Computed values

- MgYCu [P$\bar{6}$2m]: hybrid DFT (HSE06) ΔE$_f$ -0.23 eV per atom
- CuAu$_3$In$_5$Sn$_3$ [Cm]: MACE-MPA-0 (machine-learned potential) ΔE$_f$ -0.16 eV per atom
- Y$_2$Cu$_2$Ga [Cmmm]: optPBE-vdW (remark: doubtful: it includes the strain energy of another functional's geometry) ΔE$_f$ -0.43 eV per atom
- SrPdTe [P$\bar{6}$m2]: PET-MAD-S 1.6 (machine-learned potential) ΔE$_f$ -1.32 eV per atom
- Ge3C2 [Imm2]: DFT (LDA) ΔE$_f$ 0.55 eV per atom
- Ga$_5$N$_2$P$_3$ [Imm2]: r²SCAN+D3(BJ) ΔE$_f$ -0.41 eV per atom
- Cu$_{12}$InGaSn$_2$ [P$\bar{6}$m2]: DFT (LDA) (remark: doubtful: it includes the strain energy of another functional's geometry) ΔE$_f$ -0.03 eV per atom
- MgCdTe2 [Cm]: DFT (r2SCAN) ΔE$_f$ -0.81 eV per atom